When the (001) surface of NiTi2O5 [Cmcm] (14.8 Å film) is calculated with GGA-PBEsol, the ionization potential (IP) is 4.42 eV.
We ran HSE on the VTa2O6 (010) surface [C2/m, no. 12] (3.7 Å film) and found that its ionization potential (IP) is 4.77 eV.
When a free-standing 2D crystal of H3CdSI3 [P1, no. 1] (1 layer) is calculated with r²SCAN+rVV10 (remark: doubtful), the ionization potential (IP) is 6.14 eV.
We ran HSE on the AlIn4P4Sb (100) surface [I-4m2, no. 119] (4.2 Å film) and found that its ionization potential (IP) is 4.92 eV.
We ran r²SCAN+rVV10 on the Ba4PBiO (100) surface [I4mm, no. 107] (10.2 Å film) and found that its ionization potential (IP) is 2.11 eV.
We ran HSE on the LuNaSe2 (11-20) surface [R-3m, no. 166] (10.0 Å film) and found that its ionization potential (IP) is 5.24 eV.
When the (100) surface of CuIn2AsSe2 [I-4m2] (4.2 Å film) is calculated with DFT-LDA, the ionization potential (IP) is 5.03 eV.
We ran HSE on the AgKCsSb (110) surface [Ama2, no. 40] (12.8 Å film) and found that its ionization potential (IP) is 2.76 eV.